Computed values

CaMg5Se6 [Cm] by r2SCANh (remark: doubtful: it includes the strain energy of another functional's geometry) → mixing enthalpy with respect to F-43m MgSe and F-43m CaSe 16.01 meV/atom
orthorhombic Zr2NbIr2 [Immm, No. 71], in the Zr2NbCo2 lattice by PET-OMat-S (machine-learned potential) (remark: without LO-TO splitting) → ω_max(Γ) 331 cm⁻¹
tetragonal LaPd4In2 [I4/mmm, No. 139] by DFT-PBEsol → electrical resistivity at 300 K 14.6 uOhm cm
tetragonal Rb6Au4BrCl [I4/mmm, No. 139] by DFT-HSE06 → bulk modulus K 13 GPa